First-principles data

Calculations on SnInAu2 in R-3m, no. 166 with hybrid DFT (HSE06) (remark: doubtful: it includes the strain energy of another functional's geometry) yield a relative energy E_rel (reference: Pmmn structure) of 104.4 meV per atom.